Simulation summary

When the reaction N-H* + HfCl4 → N-HfCl3* + HCl at a full inhibitor layer of pinacolborane (bound by HBpin + H* → BC6H12O2* + H2; 1.7 per nm²) on amorphous Si3N4 with 4.3 NH2 and 4.3 NH per 100 Å² of surface (cell footprint 1.16 nm²) is calculated with r²SCAN+rVV10 (remark: an unconfirmed saddle; one patch of a glass that a learned potential made; the slab has a lower form), the reacting Hf-N distance at the transition state is 2.09 Å, the shorter of the two reacting N-H distances at the TS is 1.47 Å, the longer active N-H distance in the transition state is 4.25 Å, the reacting Hf-Cl distance at the transition state is 3.75 Å and the reacting H-Cl distance at the transition state is 1.44 Å.
We ran r²SCAN+rVV10 on the reaction HfCp(NMe2)3 → Hf(C5H5)(NMe2)2* + NMe2* (HfCp(NMe2)3 = (cyclopentadienyl)tris(dimethylamido)hafnium) at a full inhibitor layer of (dimethylamino)dimethyl(octyl)silane (bound by SiMe2(nOct)(NMe2) → SiC11H26N* + CH3*; 1.3 per nm²) on bare W(110) (1.48 nm² cell) (remark: an unconfirmed saddle; the inhibitors move aside, over an unknown barrier) and found that its reacting Hf-N distance at the transition state is 3.12 Å, its reacting Hf-W distance at the transition state is 5.03 Å and its reacting N-W distance at the transition state is 2.10 Å.
When the reaction [C6H6N]* + Hf(MeCp)2Me2 → Me* + [C6H6N]Hf(MeCp)2Me (Hf(MeCp)2Me2 = dimethylbis(methylcyclopentadienyl)hafnium) at a full inhibitor layer of aniline (bound by aniline → C6H6N* + ½ H2; 5.4 per nm²), less one molecule per cell, on bare (111) face of copper (cell footprint 1.48 nm²) is calculated with r²SCAN+rVV10 (remark: a surface atom is drawn up, over an unknown barrier; an inhibitor lifts off the surface, over an unknown barrier; an unconfirmed saddle), the reacting Hf-N distance at the transition state is 3.26 Å, the reacting Hf-C distance at the transition state is 3.21 Å, the reacting C-Cu distance at the transition state is 1.89 Å and the reacting N-Cu distance at the transition state is 1.83 Å.
When the reaction Hf(NMe2)4 → Hf(NMe2)3* + NMe2* (Hf(NMe2)4 = tetrakis(dimethylamido)hafnium) at a full inhibitor layer of diethyl disulfide (bound by Et2S2 → 2 C2H5S*; 2.5 per nm²) on bare Ru(0001) (1.57 nm² cell) is calculated with r²SCAN+rVV10 (remark: the inhibitors move aside, over an unknown barrier), the reacting Hf-N distance at the transition state is 3.00 Å and the reacting N-Ru distance at the transition state is 2.20 Å.